1. Ga4AlP5 [I-4]: PBE+D3 orientationally averaged effective hole mass (harmonic average) 0.230 m_0
2. Hf2TiS6 [C2/m], sheet, 2 layers: PBE+D3(BJ) orientationally averaged effective hole mass (harmonic average) 0.221 m_0
3. monoclinic Sc3InGa2N6 [Cm]: DFT (r2SCAN) orientationally averaged effective hole mass (harmonic average) 0.599 m_0
4. rhombohedral InGaAl2O6 [R3]: DFT-PBE (remark: doubtful) orientationally averaged effective hole mass (harmonic average) 2.048 m_0